Simulation summary

Calculations on Nd2O2(O2) (space group C2/m) with r²SCAN+rVV10 yield an average volume per atom of 14.4 A^3/atom.

Calculations on Mo$_{2}$AlC MAX phase with r²SCAN yield a London magnetic penetration depth of the defect-free crystal (r2SCAN plus any SOC correction) of 47 nm, a clean-limit coherence length (r2SCAN, with any SOC correction) of 1647 nm, a λ⟨ω²⟩ (r2SCAN, with any SOC correction) of 449 meV², an α²F-weighted log-average phonon energy from r2SCAN, including any correction for SOC of 24.9 meV and a defect-free depairing current density j$_{dp}$ of 2.82 MA/cm².

With HSE06, we obtain for Y$_{4}$CuTe$_{3}$ (space group Cmmm) an average volume per atom of 27.9 A^3/atom.

With r²SCAN, we obtain for Al$_{2}$C (space group P6$_{3}$/mmc) a phonon mean free path at which the normalized cumulative κ$_{L}$ reaches 0.5 (BTE with r2SCAN, T = 300 K) of 91.3 nm and a four-phonon scattering fraction for heat-carrying modes at room temperature from the Boltzmann transport equation with r2SCAN of 2.2 %.